Calculated properties

crystal & system & theory & remark & standard deviation over samples of the formation energy at the most stable site (charge +1) [eV] & standard deviation over samples of the formation energy at the most stable site (charge -1, counting only the hydride at -1) [eV] \\
\hline
interstitial H in amorphous In-Sn-Zn oxide (In:Sn:Zn = 1:1:1) & Fermi level at the conduction band minimum, against ½H2 & HSE06 (relaxed in HSE06) & a learned potential made the glass; not checked against measurements & 0.14 & 0.26 \\
extra H atom placed interstitially in amorphous In-Ga-Sn-Zn oxide with In:Ga:Sn:Zn = 2:1:1:2 & Fermi energy at E$_{C}$, chemical potential set by ½H$_{2}$ & HSE06 & a learned potential made the glass; not checked against measurements & 0.20 & 0.31 \\
H_i in a-In-Ga-Sn-O (In:Ga:Sn = 4:1:1) & Fermi energy at E$_{C}$, chemical potential set by ½H$_{2}$ & HISS & a learned potential made the glass; not checked against measurements & 0.08 & 0.20 \\